Computed values

compound & case & functional & result \\
\hline
Σ25 (430)[001] symmetric tilt grain boundary in bcc W & - & DFT-r2SCAN & shortest W–W interatomic distance 2.48 Å \\
W at the symmetric Σ9 (221)[1-10] tilt GB in Cu (fcc) & substituting for Cu, 5.21 solute atoms per nm² & DFT-r2SCAN & shortest W–W interatomic distance 2.53 Å; closest W-Cu approach 2.62 Å; net atomic charge of the W solute from Bader analysis 0.42 e; segregation-induced normal expansion of the grain boundary, relative to the undecorated boundary 0.23 Å \\